We ran r2SCAN+rVV10 on the reaction OMe* → O* + CH3* (ligand's decomposition on a metal; following MeOH → OMe* + H) on clean platinum (111) surface (surface cell area 1.07 nm²) (remark: its electronic state is in doubt) and found that its net charge of the reacting C atom from Bader analysis of the transition state is 0.08 e and its net charge of the reacting O atom from Bader analysis of the transition state is -0.77 e.